Task: estimate the r2SCAN+U result for RbK2UF6 [R3].
Answer: me* 0.62 m₀

Q: What does DFT (r2SCAN) give for NaInS2 [R-3m, rhombohedral]?
A: The me* is 0.44 m₀.

Q: What does DFT (r2SCAN) give for Cu2InAlSe4 [I-4, tetragonal]?
A: The me* is 0.12 m₀.

Task: estimate the DFT (r2SCAN) result for YZn3As3 [Pnma, orthorhombic].
Answer: me* 0.30 m₀